Simulation summary

According to r²SCAN, NbMo3N4 (P-3m1, #164) has a density of electronic states g(E) within roughly 0.2 eV on either side of the Fermi level of 0.446 states/eV per atom.

At the HSE03 level, a free-standing 2D crystal of GaP shows a calculated min. direct gap of 2.835 eV.

According to PET-OMat-S (machine-learned potential), MoMnCdAl9 (P-6m2) has a bulk modulus K of 73 GPa.

According to PBEsol, ReAg (Cmmm, #65) has a density of electronic states g(E) within roughly 0.2 eV on either side of the Fermi level of 0.793 states/eV per atom and a mean carrier speed at the Fermi energy of 5.322 10⁵ m/s.

According to MACE-MPA-0 (machine-learned potential), ordered Ti0.5Zr0.5O2 (Cmmm, #65) has an enthalpy of formation of -3.29 eV per atom. Experiment gives ZrTiO4 (Pbcn) a formation enthalpy of -2024.1 kJ/mol, or -3.4964 eV/atom (298 K).

According to MACE-MPA-0+D3(BJ) (machine-learned potential), ordered Hf0.25Ti0.75O2 (Cm, #8) (-1.5% biaxial strain in the (100) plane) has a ΔE vs. the undeformed cell of 4.350 meV/atom and an average in-plane stress (σ_xx + σ_yy)/2 (tensile > 0) of -3.686 GPa.

According to PBEsol, VOTe (Pmn2_1, #31) (on the lattice of VOSe) has an average nearest-neighbor distance ⟨d_NN⟩ of 2.132 Å and a mean distance between the tellurium site and the 2 closest atoms of 2.659 Å.

According to MS2, Al3As2Sb (P3m1, #156) has a calculated E_g of 1.07 eV.

According to PET-OMat-S (machine-learned potential), BaCu2S3 (Cmcm, #63) has a mean atomic volume of 21.0 Å³ per atom.

At the SevenNet-0 (machine-learned potential) level, LuGa3O6 (Cm) (+2.4% biaxial strain in the (010) plane) shows a mean atomic volume of 12.5 Å³ per atom.

At the PET-OMat-S (machine-learned potential) level, HfZrTi2Si4 (Pm, #6) (+1% biaxial strain in the (001) plane) shows a ΔE vs. the undeformed cell of 2.633 meV/atom and an average in-plane stress (σ_xx + σ_yy)/2 (tensile > 0) of 2.560 GPa.

According to PBEsol, ordered Hf0.5Zr0.5N (P4/mmm, #123) has an a of 3.197 Å, a cell parameter along the c axis of 4.526 Å, a crystallographic density D_x of 10.69 g/cm³ and an average nearest-neighbor distance ⟨d_NN⟩ of 2.260 Å.

According to PBEsol, a free-standing 2D crystal of HfSn2SSe5 (-1.5% biaxial strain in its plane) has an electron affinity (EA) of 5.49 eV.

According to HSE06@PBE, In3AlO6 (R3) (-1.2% biaxial strain in the (0001) plane) has a calculated E_g of 3.46 eV.

According to r²SCAN, Ge3Si7 (Imm2) (-1.5% biaxial strain in the (001) plane) has an a of 3.838 Å, a unit-cell edge length b of 19.16 Å, a cell parameter along the c axis of 5.559 Å, a crystallographic density D_x of 3.368 g/cm³, an average nearest-neighbor distance ⟨d_NN⟩ of 2.350 Å and a d_min(Ge–first shell) of 2.379 Å.

At the WC level, cubic VFeSb shows a calculated E_g of 0.32 eV.

At the HSE06@PBE level, Mg2GeSnN4 (Pc, #7) (+2% biaxial strain in the (001) plane) shows a calculated min. direct gap of 2.557 eV.

According to GFN1-xTB (tight binding), 6H-SiC (P6_3mc, #186) has a total energy with respect to the R3m structure of 3.54 meV/atom.

According to PET-OMat-S (machine-learned potential), ZrTi6PtSi8 (Pm, #6) (remark: without LO-TO splitting) has a top zone-centre optical mode of 437 cm⁻¹.

At the CHGNet 0.3.0 (machine-learned potential) level, ordered ZnSe0.5S0.5 (P-4m2, #115) (+1% biaxial strain in the (001) plane) shows a lowest optical phonon frequency at Γ (imaginary shown as negative) of 90.65 cm⁻¹.

At the PBEsol level, K2AgSbCl6 (Fm-3m) shows a lowest optical phonon frequency at Γ (imaginary shown as negative) of -60.72 cm⁻¹.

According to revPBE, Zr6CN3 (R3, #146) (+2.25% uniaxial strain along [0001]) has a density of electronic states g(E) within roughly 0.2 eV on either side of the Fermi level of 0.631 states/eV per atom.

At the PBE0 level, Sr2TiSnO6 (Fm-3m, #225) (+2% biaxial strain in the (001) plane) shows a calculated E_g of 5.36 eV.

According to vdW-DF-C09, tetradymite-type Sb2SeTe2 (-1.6% biaxial strain in the (0001) plane) has a lowest optical phonon frequency at Γ (imaginary shown as negative) of 53.37 cm⁻¹.